First-principles data

HSE06 predicts that Rb2LiInBr6 (space group Fm-3m) has a theoretical VBM–CBM gap of 2.86 eV.

HSE06 predicts that ZnSnSbP (space group Cc) has a theoretical VBM–CBM gap of 0.93 eV.